Relaxed structures from a DFT study of an O vacancy near the interface of HfO2 on GaN(0001)

They can include metastable forms and reference structures, such as a clean host or a free molecule. Learned potentials proposed many of the starting structures, and made any amorphous part.

A reaction's end (Ga75H5Hf36N75O72, charge +1), relaxed in r2SCAN:
263
Lattice="11.4785 0 0 -0.4415 11.47 0 0.3635 -0.1144 23.3649" pbc="T T T"
N 6.709 0.425 0.071
N 8.939 2.603 0.069
N 5.764 3.362 0.07
N 2.565 3.971 0.087
N 4.904 6.375 0.099
N 10.246 7.89 0.136
N 0.976 10.253 0.126
N 0.537 1.583 0.178
N 10.987 4.723 0.157
N 1.837 7.016 0.179
N 7.007 8.641 0.201
N 4.16 9.34 0.209
N 8.024 5.632 0.258
N 9.309 10.929 0.349
N 3.655 0.965 0.354
Ga 4.364 4.554 0.722
Ga 0.553 8.434 0.735
Ga 8.471 0.847 0.788
Ga 10.723 2.908 0.827
Ga 7.532 3.784 0.778
Ga 1.264 5.244 0.819
Ga 9.847 6.117 0.835
Ga 8.816 9.085 0.765
Ga 2.776 10.588 0.769
Ga 5.376 1.614 0.875
Ga 2.226 2.191 0.873
Ga 6.645 6.857 0.944
Ga 3.558 7.591 0.913
Ga 5.842 10.089 0.85
Ga -0.354 11.38 1.004
N 7.567 3.806 2.747
N 4.438 4.563 2.714
N 0.513 8.38 2.727
N 8.877 9.127 2.747
N 8.458 0.756 2.754
N 5.369 1.529 2.802
N 2.261 2.245 2.814
N 10.669 2.993 2.791
N 1.357 5.301 2.771
N 9.776 6.09 2.786
N 6.663 6.845 2.844
N 3.58 7.608 2.826
N 5.821 9.966 2.796
N 2.724 10.652 2.759
N -0.381 11.405 2.897
Ga 6.705 0.265 3.433
Ga 3.598 0.967 3.406
Ga 8.894 2.526 3.413
Ga 5.79 3.322 3.396
Ga 2.693 4.039 3.407
Ga 11.081 4.789 3.42
Ga 8.019 5.576 3.432
Ga 4.888 6.317 3.434
Ga 1.795 7.089 3.412
Ga 10.222 7.882 3.396
Ga 7.124 8.654 3.421
Ga 4.052 9.409 3.412
Ga 0.977 10.128 3.438
Ga 9.301 10.907 3.422
Ga 0.5 1.739 3.467
N 6.696 0.223 5.372
N 3.596 0.97 5.357
N 0.495 1.744 5.407
N 8.896 2.512 5.376
N 5.799 3.292 5.35
N 2.702 4.041 5.364
N 11.091 4.8 5.381
N 8.009 5.574 5.382
N 4.906 6.332 5.377
N 1.811 7.089 5.371
N 10.214 7.866 5.361
N 7.126 8.63 5.371
N 4.043 9.385 5.364
N 0.949 10.137 5.389
N 9.319 10.909 5.372
Ga 8.458 0.721 6.012
Ga 5.364 1.494 5.973
Ga 2.273 2.248 5.992
Ga 10.657 3.026 6.036
Ga 7.568 3.786 5.998
Ga 4.467 4.551 5.996
Ga 1.377 5.309 6.018
Ga 9.779 6.086 6.013
Ga 6.673 6.851 6.008
Ga 3.577 7.607 6.005
Ga 0.491 8.357 6.027
Ga 8.889 9.129 6.023
Ga 5.803 9.903 5.999
Ga 2.718 10.655 5.999
Ga 11.09 11.417 6
N 5.375 1.471 7.916
N 2.278 2.239 7.939
N 4.474 4.545 7.939
N 5.798 9.891 7.945
N 2.712 10.647 7.945
N 8.465 0.7 7.963
N 10.669 3.027 8.01
N 7.576 3.772 7.953
N 1.384 5.303 7.985
N 9.775 6.076 7.975
N 6.668 6.851 7.968
N 3.572 7.6 7.966
N 0.481 8.347 7.986
N 8.891 9.126 7.979
N 11.09 11.425 7.954
Ga 3.613 0.964 8.544
Ga 5.791 3.254 8.535
Ga 6.69 0.193 8.574
Ga 0.526 1.723 8.591
Ga 8.892 2.478 8.574
Ga 2.72 4.015 8.57
Ga 11.099 4.83 8.645
Ga 8 5.573 8.568
Ga 4.896 6.326 8.592
Ga 1.816 7.088 8.626
Ga 7.122 8.643 8.622
Ga 4.042 9.382 8.591
Ga 0.935 10.148 8.561
Ga 9.346 10.899 8.632
Ga 10.189 7.851 8.655
N 6.705 0.178 10.521
N 3.641 0.949 10.477
N 5.792 3.237 10.469
N 2.753 3.978 10.515
N 7.973 5.564 10.517
N 4.037 9.385 10.545
N 0.925 10.152 10.495
N 0.551 1.73 10.57
N 8.896 2.454 10.554
N 4.871 6.319 10.557
N 1.798 7.08 10.614
N 10.171 7.838 10.623
N 7.111 8.663 10.574
N 9.364 10.895 10.595
N 11.112 4.842 10.656
Ga 10.679 3.017 11.048
Ga 7.543 3.759 10.999
Ga 5.402 1.463 11.127
Ga 2.358 2.201 11.134
Ga 6.659 6.878 11.095
Ga 0.456 8.407 11.135
Ga 2.691 10.653 11.085
Ga 8.445 0.639 11.163
Ga 4.498 4.507 11.158
Ga 1.483 5.237 11.203
Ga 3.573 7.627 11.186
Ga 11.123 11.405 11.226
Ga 9.69 6.074 11.305
Ga 8.869 9.127 11.347
Ga 5.772 9.921 11.257
O 5.445 1.263 12.946
O 10.611 2.892 12.923
O 7.528 3.667 12.88
O 6.437 6.924 12.943
H 8.843 9.202 12.899
O 2.516 10.849 12.9
O 2.493 2.104 13.038
O 4.803 4.273 12.985
O 2.126 5.229 12.986
O 0.6 8.578 13.006
O 0.3 0.041 13.083
O 8.334 0.576 13.098
O 9.172 6.064 13.087
O 3.432 7.87 13.066
O 5.653 9.944 13.13
Hf 8.826 2.482 13.8
Hf 1.606 7.013 13.841
Hf 0.644 1.901 13.943
Hf 3.944 0.76 14.021
Hf 6.56 5.145 13.969
Hf 5.18 8.1 14.166
Hf 1.122 10.147 14.378
Hf 3.649 4.418 14.626
Hf 6.933 11.089 14.628
O 0 6.009 14.659
O 4.831 6.159 14.667
Hf 9.497 6.085 15.007
O 6.894 8.983 14.992
O 1.484 3.291 15.244
O 10.359 1.851 15.274
O 2.876 10.656 15.313
O 1.287 0.65 15.362
O 3.905 2.33 15.443
O 2.451 5.937 15.41
O 5.562 0.306 15.482
O 7.697 1.707 15.494
O 5.676 4.065 15.547
O 1.51 8.274 15.469
O 7.497 6.103 15.561
O 11.133 9.941 15.766
O 8.585 10.78 15.892
O 4.261 8.504 16.05
Hf 0.744 4.874 16.276
O 9.636 7.737 16.43
O 10.094 4.752 16.474
Hf 10.957 0.243 16.555
Hf 5.875 2.183 16.577
Hf 9.06 3.017 16.657
Hf 7.907 8.975 16.688
Hf 2.93 7.242 16.945
Hf 4.154 10.447 16.875
Hf 2.533 2.265 17.059
O 2.619 4.313 17.165
O 4.547 5.923 17.238
O 6.215 10.138 17.16
Hf 6.442 5.48 17.254
Hf -0.003 8.548 17.267
O 7.317 3.567 17.392
O 0.768 6.552 17.43
O 0.826 1.409 17.702
O 3.519 0.595 17.77
H 9.122 6.564 17.836
O 6.969 7.41 17.84
O 9.789 1.543 17.922
O 2.031 8.975 17.856
O 4.574 2.945 17.983
O 0.336 4.003 18.121
O 10.627 10.287 18.174
O 6.063 0.916 18.265
O 8.994 6.109 18.693
O 8.15 9.593 18.689
Hf 3.782 4.769 18.827
O 4.397 9.849 18.86
O 3.03 6.776 19.009
Hf 11.242 2.329 19.181
O 5.856 5.016 19.239
Hf 11.083 5.616 19.198
O 11.004 7.735 19.201
Hf 6.325 10.62 19.171
O 2.649 2.929 19.39
Hf 4.321 1.362 19.573
O 9.947 3.83 19.707
Hf 7.77 7.597 19.718
Hf 2.822 8.954 19.724
Hf 9.625 10.523 19.919
O 11.338 0.644 20.328
O 8.335 0.23 20.411
O 2.229 10.683 20.399
O 1.325 5.248 20.526
O 6.395 8.96 20.472
O 5.547 2.628 20.647
O 5.676 0.177 20.723
O 9.058 8.665 20.831
O 3.88 4.812 20.996
O 1.412 8 21.028
O 4.012 7.89 21.106
O 0.224 2.967 21.222
Hf 6.123 4.497 21.183
O 10.232 5.943 21.152
O 6.928 6.483 21.193
O 2.869 1.497 21.349
O 7.889 3.498 21.308
Hf 10.875 7.931 21.344
O 11.034 9.96 21.326
Hf 2.181 3.376 21.387
Hf 7.069 1.398 21.508
Hf 2.633 6.499 21.488
Hf 1.381 -0.002 21.64
Hf 9.959 3.967 21.726
Hf 5.75 8.06 22.12
H 8.269 5.778 22.639
H 3.988 0.927 22.7
H 9.788 10.801 22.704

A reaction's end (Ga75H5Hf36N75O72, charge +1), relaxed in HSE06:
263
Lattice="11.4785 0 0 -0.4415 11.47 0 0.3635 -0.1144 23.3649" pbc="T T T"
N 6.718 0.42 0.09
N 8.948 2.601 0.083
N 5.777 3.366 0.082
N 2.57 3.979 0.119
N 10.978 4.727 0.149
N 4.899 6.38 0.107
N 10.251 7.868 0.08
N 0.993 10.252 0.112
N 0.574 1.596 0.185
N 1.838 7.024 0.16
N 7.001 8.632 0.2
N 4.168 9.34 0.207
N 8.013 5.632 0.263
N 9.333 10.927 0.33
N 3.667 0.975 0.374
Ga 4.378 4.564 0.724
Ga 0.552 8.429 0.705
Ga 8.821 9.077 0.723
Ga 8.484 0.844 0.791
Ga 10.732 2.913 0.822
Ga 7.544 3.784 0.783
Ga 1.26 5.258 0.815
Ga 9.835 6.108 0.829
Ga 5.84 10.074 0.844
Ga 2.799 10.592 0.769
Ga 5.39 1.62 0.885
Ga 2.249 2.199 0.908
Ga 6.637 6.857 0.947
Ga 3.564 7.607 0.897
Ga -0.334 11.392 0.99
N 4.448 4.574 2.722
N 0.514 8.392 2.707
N 8.886 9.134 2.723
N 8.471 0.762 2.756
N 5.381 1.539 2.814
N 2.272 2.257 2.84
N 10.679 3.003 2.792
N 7.577 3.814 2.756
N 1.359 5.315 2.772
N 9.78 6.102 2.781
N 6.668 6.854 2.848
N 3.583 7.618 2.821
N 5.829 9.974 2.797
N 2.733 10.664 2.761
N -0.371 11.416 2.885
Ga 6.716 0.271 3.432
Ga 3.612 0.976 3.413
Ga 8.904 2.535 3.413
Ga 5.8 3.335 3.399
Ga 2.701 4.059 3.41
Ga 11.085 4.801 3.417
Ga 8.023 5.587 3.431
Ga 4.892 6.332 3.433
Ga 1.799 7.105 3.4
Ga 10.227 7.894 3.385
Ga 7.134 8.664 3.411
Ga 4.061 9.417 3.407
Ga 0.984 10.138 3.426
Ga 9.313 10.912 3.412
Ga 0.506 1.749 3.467
N 6.707 0.239 5.377
N 3.607 0.989 5.366
N 0.501 1.762 5.408
N 8.904 2.528 5.379
N 5.811 3.311 5.356
N 2.712 4.064 5.371
N 11.094 4.817 5.382
N 8.017 5.592 5.384
N 4.915 6.352 5.381
N 1.818 7.112 5.365
N 10.22 7.885 5.357
N 7.136 8.647 5.369
N 4.051 9.404 5.365
N 0.958 10.158 5.382
N 9.329 10.926 5.37
Ga 8.468 0.739 6.015
Ga 5.377 1.513 5.973
Ga 2.28 2.268 5.985
Ga 10.663 3.042 6.036
Ga 7.579 3.805 6
Ga 4.482 4.571 5.997
Ga 1.381 5.332 6.008
Ga 9.783 6.105 6.013
Ga 6.684 6.87 6.008
Ga 3.586 7.627 5.998
Ga 0.498 8.381 6.016
Ga 8.896 9.149 6.019
Ga 5.814 9.919 5.998
Ga 2.727 10.673 5.997
Ga 11.099 11.436 5.996
N 5.389 1.5 7.918
N 2.282 2.268 7.935
N 4.497 4.569 7.945
N 2.722 10.676 7.948
N 11.542 -0.016 7.955
N 8.472 0.727 7.975
N 10.673 3.047 8.016
N 7.591 3.8 7.957
N 1.385 5.334 7.979
N 9.779 6.103 7.981
N 6.682 6.873 7.974
N 3.583 7.626 7.965
N 0.491 8.383 7.978
N 8.897 9.155 7.98
N 5.808 9.911 7.951
Ga 3.624 1 8.534
Ga 5.817 3.276 8.546
Ga 2.732 4.049 8.541
Ga 6.694 0.216 8.577
Ga 0.534 1.751 8.596
Ga 8.896 2.509 8.588
Ga 11.099 4.849 8.636
Ga 8.006 5.595 8.589
Ga 4.911 6.356 8.591
Ga 1.822 7.122 8.604
Ga 10.2 7.883 8.641
Ga 7.131 8.662 8.628
Ga 4.049 9.41 8.59
Ga 0.946 10.181 8.561
Ga 9.359 10.926 8.629
N 6.702 0.201 10.529
N 3.648 1.008 10.463
N 5.833 3.259 10.485
N 2.766 4.037 10.483
N 7.982 5.588 10.548
N 0.939 10.196 10.501
N 0.565 1.768 10.584
N 8.897 2.487 10.575
N 4.883 6.357 10.564
N 1.801 7.119 10.596
N 10.192 7.883 10.604
N 7.12 8.679 10.586
N 4.036 9.419 10.552
N 9.383 10.933 10.599
N 11.109 4.86 10.654
Ga 8.446 0.664 11.136
Ga 2.375 2.268 11.114
Ga 10.679 3.038 11.08
Ga 7.564 3.791 11.083
Ga 4.525 4.531 11.11
Ga 1.473 5.281 11.131
Ga 6.669 6.899 11.141
Ga 0.471 8.45 11.123
Ga 2.709 10.717 11.078
Ga 11.582 -0.025 11.247
Ga 5.4 1.489 11.158
Ga 3.569 7.659 11.18
Ga 9.71 6.126 11.294
Ga 8.883 9.158 11.334
Ga 5.778 9.939 11.256
O 10.594 2.834 12.948
O 4.787 4.224 12.944
H 8.854 9.251 12.893
O 2.498 11.022 12.866
O 5.381 1.271 12.964
O 2.515 2.38 13.021
O 7.592 3.71 12.996
O 2.072 5.263 12.95
O 6.399 6.912 12.989
O 0.628 8.624 13.005
O 0.32 0.079 13.125
O 8.312 0.598 13.086
O 9.27 6.244 13.07
O 3.391 7.885 13.07
O 5.666 9.931 13.132
Hf 8.83 2.393 13.884
Hf 1.555 7.049 13.883
Hf 0.711 1.926 13.955
Hf 3.915 0.829 14.148
Hf 6.395 5.11 14.059
Hf 5.13 8.058 14.179
Hf 3.337 4.34 14.346
Hf 1.234 10.196 14.344
O 4.686 6.07 14.617
Hf 6.865 11.058 14.6
O 11.44 5.993 14.658
Hf 9.466 6.365 14.994
O 6.826 8.991 15.002
H 8.969 3.928 15.076
O 1.842 0.795 15.151
O 1.477 3.4 15.193
O 3.089 10.48 15.177
O 10.444 1.866 15.351
O 2.399 5.897 15.433
O 5.589 0.403 15.528
O 7.777 1.757 15.525
O 3.957 2.511 15.454
O 7.506 6.135 15.511
O 1.48 8.269 15.482
O 5.969 4.08 15.74
O -0.138 10.142 15.818
O 8.552 10.777 15.843
O 4.291 8.413 16.117
O 9.676 8.005 16.185
Hf 0.667 4.93 16.298
O 9.895 5.156 16.65
Hf 10.759 0.182 16.666
Hf 5.973 2.23 16.689
Hf 7.847 8.96 16.7
Hf 9.323 3.054 16.886
Hf 4.205 10.432 16.867
Hf 2.527 2.224 17.047
Hf 2.992 7.146 16.971
O 6.242 10.199 17.147
Hf 0.004 8.586 17.226
O 4.64 5.862 17.292
O 2.395 4.33 17.363
Hf 6.664 5.452 17.39
O 0.819 1.268 17.538
O 7.507 3.447 17.539
O 0.615 6.556 17.491
O 3.524 0.518 17.718
O 11.303 3.687 17.673
O 6.954 7.498 17.83
O 2 8.868 17.887
O 9.796 1.432 18.027
O 4.413 2.839 18.09
O 10.61 10.219 18.189
O 6.067 0.904 18.327
O 8.402 5.771 18.746
O 8.184 9.605 18.689
Hf 3.804 4.751 18.798
Hf 10.348 5.573 18.8
O 4.41 9.816 18.831
O 3.052 6.723 19.029
O 10.382 7.634 19.064
Hf 11.519 2.285 19.218
O 5.855 4.855 19.225
Hf 6.355 10.575 19.197
O 2.126 2.725 19.34
Hf 4.313 1.168 19.63
O 10.03 3.702 19.665
Hf 7.92 7.579 19.687
Hf 2.851 8.899 19.724
Hf 9.634 10.496 19.966
O 11.399 0.572 20.313
O 8.34 0.176 20.444
O 6.433 8.888 20.411
O 2.342 10.686 20.369
O 5.701 0.07 20.739
O 5.541 2.51 20.684
O 1.39 5.106 20.78
O 1.351 7.868 20.853
O 3.917 4.708 20.951
O 10.07 5.895 20.999
O 9.037 8.731 20.976
Hf 6.143 4.421 21.141
O 4.005 7.896 21.12
O 6.909 6.452 21.157
O 11.16 9.856 21.222
O 2.95 1.468 21.332
O 11.662 2.862 21.296
O 7.914 3.413 21.282
Hf 10.834 7.818 21.283
Hf 7.082 1.359 21.517
Hf 2.131 3.335 21.46
Hf 2.642 6.43 21.474
Hf 1.447 -0.074 21.617
Hf 9.979 3.93 21.685
Hf 5.789 8.013 22.064
H 8.258 5.76 22.641
H 3.979 0.966 22.723
H 9.802 10.818 22.687

A reaction's end (Ga75H5Hf36N75O72, charge +1), relaxed in HSE06:
263
Lattice="11.4785 0 0 -0.4415 11.47 0 0.3635 -0.1144 23.3649" pbc="T T T"
N 6.724 0.421 0.103
N 8.947 2.602 0.087
N 5.78 3.372 0.078
N 2.566 3.982 0.104
N 4.896 6.386 0.106
N 10.249 7.872 0.089
N 0.991 10.257 0.114
N 0.573 1.59 0.184
N 10.976 4.728 0.152
N 1.84 7.029 0.154
N 7 8.63 0.192
N 4.169 9.344 0.206
N 8.013 5.633 0.262
N 9.333 10.929 0.337
N 3.667 0.982 0.36
Ga 4.376 4.568 0.716
Ga 0.556 8.433 0.702
Ga 8.817 9.08 0.726
Ga 8.487 0.846 0.802
Ga 10.733 2.912 0.823
Ga 7.544 3.788 0.787
Ga 1.263 5.263 0.807
Ga 9.835 6.11 0.832
Ga 5.84 10.072 0.84
Ga 2.8 10.596 0.76
Ga 5.391 1.624 0.882
Ga 2.25 2.206 0.897
Ga 6.636 6.859 0.944
Ga 3.564 7.614 0.894
Ga -0.332 11.388 1
N 4.454 4.576 2.716
N 0.522 8.396 2.705
N 8.89 9.138 2.723
N 8.479 0.767 2.763
N 5.387 1.543 2.809
N 2.28 2.26 2.831
N 10.687 3.005 2.791
N 7.583 3.817 2.757
N 1.368 5.318 2.766
N 9.786 6.104 2.781
N 6.674 6.857 2.846
N 3.59 7.622 2.819
N 5.836 9.977 2.795
N 2.741 10.669 2.756
N -0.363 11.419 2.892
Ga 6.721 0.274 3.43
Ga 3.619 0.98 3.41
Ga 8.912 2.54 3.415
Ga 5.806 3.338 3.399
Ga 2.71 4.061 3.406
Ga 11.095 4.804 3.412
Ga 8.029 5.589 3.43
Ga 4.898 6.334 3.429
Ga 1.808 7.108 3.395
Ga 10.235 7.898 3.38
Ga 7.139 8.667 3.41
Ga 4.069 9.421 3.405
Ga 0.996 10.141 3.424
Ga 9.319 10.915 3.414
Ga 0.517 1.753 3.467
N 6.719 0.244 5.376
N 3.623 0.994 5.363
N 0.52 1.767 5.408
N 8.918 2.533 5.38
N 5.824 3.312 5.356
N 2.728 4.065 5.368
N 11.111 4.821 5.376
N 8.029 5.594 5.382
N 4.927 6.352 5.377
N 1.832 7.114 5.361
N 10.235 7.89 5.351
N 7.147 8.651 5.367
N 4.065 9.408 5.366
N 0.975 10.162 5.38
N 9.342 10.931 5.369
Ga 8.48 0.744 6.013
Ga 5.391 1.517 5.977
Ga 2.3 2.27 5.988
Ga 10.679 3.046 6.03
Ga 7.591 3.807 6.002
Ga 4.497 4.572 6
Ga 1.399 5.334 6.001
Ga 9.798 6.11 6.002
Ga 6.695 6.872 6.001
Ga 3.6 7.629 5.994
Ga 0.514 8.384 6.009
Ga 8.909 9.153 6.011
Ga 5.828 9.926 6
Ga 2.743 10.681 5.996
Ga 11.114 11.439 5.99
N 11.561 -0.012 7.946
N 5.411 1.503 7.925
N 2.313 2.268 7.941
N 2.743 10.687 7.948
N 8.49 0.734 7.972
N 10.698 3.054 8.008
N 7.607 3.802 7.962
N 4.519 4.567 7.951
N 1.411 5.335 7.971
N 9.799 6.109 7.967
N 6.696 6.875 7.964
N 3.603 7.625 7.961
N 0.514 8.387 7.971
N 8.913 9.161 7.968
N 5.828 9.921 7.955
Ga 2.754 4.051 8.549
Ga 6.717 0.227 8.589
Ga 3.655 1.004 8.556
Ga 0.56 1.754 8.584
Ga 8.922 2.514 8.582
Ga 5.836 3.274 8.564
Ga 11.124 4.859 8.621
Ga 8.026 5.603 8.574
Ga 4.93 6.355 8.595
Ga 1.843 7.122 8.599
Ga 10.219 7.891 8.624
Ga 7.151 8.66 8.616
Ga 4.064 9.411 8.578
Ga 0.967 10.187 8.552
Ga 9.377 10.931 8.62
N 6.737 0.213 10.548
N 3.695 1.009 10.498
N 5.857 3.249 10.513
N 2.792 4.035 10.493
N 8.008 5.601 10.526
N 4.05 9.416 10.535
N 0.965 10.204 10.49
N 0.598 1.772 10.567
N 8.938 2.502 10.568
N 11.142 4.88 10.63
N 4.904 6.351 10.57
N 1.822 7.119 10.591
N 10.212 7.899 10.582
N 7.143 8.669 10.572
N 9.407 10.938 10.582
Ga 10.726 3.058 11.044
Ga 2.403 2.265 11.123
Ga 7.599 3.807 11.059
Ga 4.547 4.527 11.136
Ga 1.502 5.282 11.144
Ga 0.491 8.455 11.1
Ga 2.731 10.713 11.083
Ga 11.601 -0.017 11.224
Ga 8.493 0.682 11.163
Ga 5.442 1.482 11.225
Ga 6.693 6.893 11.15
Ga 3.588 7.658 11.172
Ga 5.799 9.927 11.202
Ga 9.738 6.141 11.261
Ga 8.903 9.168 11.318
O 10.711 2.949 12.926
H 8.844 9.275 12.877
O 2.514 11.003 12.874
O 2.541 2.353 13.03
O 7.638 3.789 12.964
O 4.8 4.186 12.973
O 2.101 5.263 12.967
O 9.296 6.301 13.03
O 6.404 6.882 12.996
O 0.625 8.628 12.978
O 0.33 0.106 13.099
O 8.415 0.633 13.076
O 5.474 1.229 13.076
O 3.389 7.891 13.059
O 5.658 9.908 13.071
Hf 8.962 2.555 13.837
Hf 1.557 7.057 13.868
Hf 0.749 1.935 13.953
Hf 6.415 5.086 14.091
Hf 3.881 0.76 14.216
H 6.56 1.903 14.245
Hf 5.112 8.025 14.18
Hf 1.169 10.194 14.327
Hf 3.385 4.35 14.405
Hf 6.794 11.063 14.432
O 11.438 6.01 14.642
O 4.68 6.074 14.607
O 7.238 1.817 14.977
Hf 9.45 6.346 14.953
O 6.77 9.015 14.991
O 1.86 0.795 15.143
O 1.487 3.401 15.219
O 3.009 10.429 15.193
O 10.385 1.826 15.321
O 2.399 5.938 15.422
O 3.949 2.46 15.496
O 7.487 6.141 15.517
O 1.381 8.292 15.467
O 5.516 0.274 15.601
O 5.818 4.112 15.768
O 11.252 10.19 15.774
O 8.381 10.891 15.864
O 4.241 8.372 16.108
O 9.643 8.018 16.179
Hf 0.678 4.971 16.276
Hf 10.654 0.214 16.674
O 9.909 5.213 16.661
Hf 7.786 8.992 16.689
Hf 5.836 2.208 16.755
Hf 9.387 3.19 16.825
Hf 4.121 10.347 16.9
Hf 2.948 7.124 17.02
Hf 2.478 2.233 17.092
Hf -0.038 8.613 17.157
O 2.439 4.387 17.33
O 4.648 5.922 17.347
O 6.134 10.065 17.257
O 7.498 3.366 17.369
Hf 6.657 5.444 17.379
O 0.766 1.273 17.511
O 0.649 6.599 17.479
O 3.502 0.527 17.723
O 11.341 3.74 17.672
O 6.981 7.473 17.82
O 2.053 8.907 17.861
O 9.762 1.496 18.006
O 4.363 2.818 18.132
O 10.601 10.223 18.171
O 6.09 0.912 18.361
O 8.401 5.723 18.74
O 8.186 9.607 18.68
Hf 3.818 4.751 18.802
Hf 10.36 5.586 18.815
O 4.337 9.962 18.94
O 3.021 6.721 19.078
O 10.355 7.631 19.066
Hf 11.464 2.289 19.205
O 5.873 4.772 19.198
Hf 6.359 10.56 19.226
O 2.03 2.785 19.308
Hf 4.316 1.032 19.669
O 10.045 3.733 19.682
Hf 7.933 7.551 19.671
Hf 2.809 8.919 19.75
Hf 9.632 10.48 19.96
O 11.383 0.57 20.297
O 6.427 8.847 20.381
O 2.314 10.717 20.395
O 8.355 0.164 20.451
O 5.536 2.462 20.709
O 5.728 0.031 20.804
O 1.34 5.131 20.821
O 3.9 4.71 20.934
O 1.333 7.888 20.866
O 10.037 5.913 21.014
O 9.023 8.726 20.976
Hf 6.146 4.372 21.131
O 6.889 6.424 21.136
O 3.99 7.927 21.126
O 11.144 9.866 21.241
O 2.932 1.492 21.294
O 11.641 2.841 21.308
O 7.922 3.401 21.276
Hf 10.817 7.823 21.301
Hf 2.103 3.347 21.434
Hf 7.103 1.347 21.533
Hf 2.637 6.436 21.461
Hf 1.405 -0.039 21.632
Hf 9.982 3.941 21.699
Hf 5.788 7.996 22.052
H 8.256 5.758 22.64
H 3.987 0.976 22.71
H 9.797 10.819 22.693
